With r2SCAN molecular dynamics, we obtain for the recoil ejection of AlF from the surface of initially clean Al(111) surface with F at a coverage of 7.3 × 10¹⁴ cm⁻² (kick along the outward normal to the group AlF as a whole with ligands that it shared with its neighbours, which has 7 Al-Al and 1 F-Al bonds to the surface and whose Al lies 4.69 Å below the highest atom, 0.83 nm² cell at 0 K, one trajectory after a recoil of 5.364 eV) a maximum magnitude of the restoring force acting on the outgoing AlF of 2.18 eV/Å, an AlF displacement along the outward normal at peak force of 0.93 angstrom, an AlF exit angle relative to the normal as it clears the surface of 31 °, a translational kinetic energy of AlF parallel to the surface at the moment of escape of 0.04 eV, a kinetic energy of AlF in its center-of-mass frame as it clears the surface of 0.35 eV and a slab KE as the AlF fragment clears the surface of 0.53 eV.

With r2SCAN on r2SCAN+rVV10 geometries, we obtain for reacted TiBr4 (split into Br3Ti (on Ir and O) and Br (on Ir)) on O-covered Ir(111) (0.25 ML, fcc sites, 2×2) (coverage 0.98 per nm²) (remark: other products may be lower) a work function (WF) of the surface with the adsorbed species of 5.95 eV.

With RPBE, we obtain for an ordered alloy with Cr substituting for 1 of 8 Ti atoms in titanium nitride (TiN) (space group #225) (neutral Ti7CrN8 cell of symmetry Fm-3m, in tension along [100], other stresses relaxed) (remark: not checked against measurements; earlier instabilities weren't tested; the pure host has one before its peak) a theoretical tensile strength, taken at the first true-stress peak of 23.5 GPa, an engineering strain corresponding to the ideal tensile strength of 17.5 % and a relative change in theoretical tensile strength σth vs. the pure host of -17.0 %.

With r2SCAN-D4//ωB97X-D3(BJ), we obtain for the product complex of the gas-phase protolysis TaHF4 + H2 → TaH2F3 + HF (singlet) (remark: not checked against measurements) an enthalpy at 298 K with respect to the infinitely separated reactants of 155.9 kJ/mol.

With r2SCAN meta-GGA, we obtain for an In atom (neighbours O at 2.05, 2.08, 2.12, 2.19 and 2.26 Å; nearest metal Zn at 3.04 Å; 2.79 Å from the defect) at an O vacancy (charge +2; the missing O was bonded to 2 In and 1 Ga; nearest metals In at 2.3 Å, Ga at 2.7 Å, In at 2.8 Å, Ga at 3.1 Å and Ga at 3.3 Å) in amorphous InGaZnO_x (In/Ga/Zn molar ratio 1/4/1) (remark: not checked against measurements; a learned potential made the glass; without the cell's charged background, about 0.2 eV higher per unit of positive charge; with the core hole its sign may differ) a ΔEB(In 1s, initial state) with respect to the pristine-film In average of -0.06 eV and a change in the atom's initial-state In 1s binding energy on introducing the defect of 0.30 eV.

Calculations on the first transition state in the aqueous cleavage of the Si-N bond of Si(NHSiH3)2(OH)-NHSiH3 (a cluster model of silicon nitride) by F⁻ with NH4⁺ (3 further explicit waters, etchant at 1 mol/L, its parts already together, associative path; at this point: Si-F forms) with ωB97M-V/SMD//B3LYP-D4 yield a Si-N Wiberg bond order (bond to the leaving group) of 0.76, an IAO charge on the leaving N of -1.17 e and a Wiberg bond order of the Si–F bond being formed of 0.23.

Calculations on the insertion channel of the gas-phase SiHCl + SiH3N(CH3)2 reaction leading to CH3N(CH3)SiH2SiH2Cl with ωB97X-D3(BJ) yield a Hirshfeld charge on the less positive Si at the reaction site in the product of 0.22 e and a Hirshfeld charge on the more positive Si at the reaction site in the product of 0.27 e.

Calculations on beryllium replacing silicon in titanium disilicide (TiSi2) (space group #70) (rich limits set by the pure elements or spontaneous vacancies, ignoring other compounds) with PBEsol on r2SCAN geometries (remark: not checked against measurements) yield a solution energy of Be under Ti-rich conditions, relative to bulk Be of 0.34 eV and a solution energy of Be under Si-rich conditions, relative to bulk Be of 1.34 eV.